* MoCoB (molybdenum cobalt boride) [Pnma, orthorhombic], (210)-oriented surface, B-terminated, with Mo beneath: r2SCAN work function Φ 4.9 eV
* Ag₂BeCl₄ (silver beryllium chloride) [I4̄2m, tetragonal]: r2SCAN+rVV10 E_f -1.1 eV per atom
* HfSiO₄ [I4₁/amd, tetragonal], H-Al pair (Hᵢ–Al_Si): r2SCAN pair binding energy (Al_Si× + Hᵢ• → (Al_Si–Hᵢ)•, > 0 is attractive) 0.10 eV, pair binding energy (Al_Si′ + Hᵢ• → (Al_Si–Hᵢ)×, > 0 is attractive) 0.82 eV, pair binding energy (Al_Si′ + Hᵢ′ → (Al_Si–Hᵢ)′′, > 0 is attractive) -0.25 eV
* Mg₄ZnO₅ (magnesium zinc oxide) [C2/m, monoclinic], Al substitutional on Mg (AlMg), atomic position 4i: 0.2, 0, 0.8: r2SCAN with HSE06 band edges charge-state transition level (0/+1) referenced to the VBM 5.36 eV, charge-state transition level (0/+1) under the CBM 0.04 eV
* intermetallic YPdIn(101̄0) [P6̄2m, hexagonal], YPdIn-terminated, with In beneath: r2SCAN work function Φ 3.8 eV
* BaCoOS [Cmcm], (100) surface, ending in BaCoOS over BaCoOS, from the bulk band edges: r2SCAN ionisation energy 3.9 eV
* YAlS₃ (yttrium aluminum sulfide) [Pnma, orthorhombic], (100)-oriented surface, terminated by 2 S, with Y beneath, from the bulk band edges: r2SCAN electron affinity (EA) 3.7 eV
* Zr2NiAs2 [P63/mmc], (10-14) surface, ending in As over Zr: r2SCAN azimuthally averaged tensile surface stress 2.0 N/m
* BaAlBO₃F₂ [P6̄2c, hexagonal], F-site vacancy (VF): r2SCAN with HSE06 band edges (remark: further charges may be stable) charge-state transition level (0/+1) referenced to the VBM 6.05 eV, charge-state transition level (0/+1) under the CBM 2.25 eV, charge-state transition level (-1/0) referenced to the VBM 6.47 eV, charge-state transition level (-1/0) under the CBM 1.83 eV
* Ge3N4 [P31c], Ni on Ge's site, site 6c at 0.08 0.51 0: r2SCAN with HSE06 band edges (remark: further charges may be stable) 0–0 transition energy for electron capture starting from charge state 0 2.55 eV, reorganisation energy λ for electron capture by a centre of charge 0 0.45 eV, mean phonon energy ħω for electron capture at q = 0 86 meV, lower bound on the Huang–Rhys factor S for electron capture in charge state 0 5.3, classical electron capture barrier for charge state 0 2.43 eV, photoluminescence peak energy for radiative recombination of a conduction-band electron with the defect in charge state 0 2.09 eV
* BaNd₂Mn₂O₇ (barium neodymium manganese oxide) [I4/mmm, tetragonal], neutral Ba-site vacancy (VBa), Ba-rich chemical potentials: r2SCAN+U E_f 5.7 eV
* tetragonal LaOF [P4/nmm], La vacancy: r2SCAN with HSE06 band edges charge-state transition level (0/+1) referenced to the VBM 1.35 eV, charge-state transition level (0/+1) under the CBM 5.01 eV, charge-state transition level (-3/-2) referenced to the VBM 1.94 eV, charge-state transition level (-3/-2) under the CBM 4.42 eV
* PbSb2O6-type CaSb2O6 [P-31m], interstitial H, in the growth that favours it most: r2SCAN with HSE06 band edges (remark: further charges may be stable) formation energy in the +1 charge state with the Fermi level at the valence band maximum -2.65 eV, formation energy in the -1 charge state with the Fermi level at the valence band maximum 7.07 eV
* AgHg₂AlTe₄ (silver mercury aluminum telluride) [I4̄2m, tetragonal], La substitutional on Hg (LaHg), in the growth regime where the defect forms most readily: r2SCAN+rVV10 with HSE06 band edges defect formation energy at mid-gap 1.34 eV
* triclinic Mo₂Ag₂O₇, interstitial Ag (Agᵢ): HSE06 (remark: further charges may be stable) charge-state transition level (0/+1) referenced to the VBM 2.67 eV, charge-state transition level (0/+1) under the CBM 0.42 eV
* La₂ScCrS₆ (lanthanum scandium chromium sulfide) [P2₁/c, monoclinic], (010)-oriented surface, S-terminated, with S and La beneath, from the bulk band edges: r2SCAN ionisation energy 6.2 eV